DFT results

SrAuSi (P-6m2, hexagonal)
functional: LDA
lowest optical phonon at the zone centre (negative if imaginary): 101.6 cm⁻¹

NaIrF6 (R-3), +3% uniaxial strain along [1-100]
functional: r2SCAN
remark: doubtful: the cells may be in different spin or electronic states, so their differences needn't come from the stated change
lowest optical phonon at the zone centre (negative if imaginary): 78.17 cm⁻¹

YNiB2 (Amm2), +2.25% uniaxial strain along [100], other dimensions held
functional: CHGNet 0.3.0 (machine-learned potential)
lowest optical phonon at the zone centre (negative if imaginary): 108.1 cm⁻¹

Ta5Ru (C2/m, monoclinic)
functional: PBEsol
lowest optical phonon at the zone centre (negative if imaginary): 119.8 cm⁻¹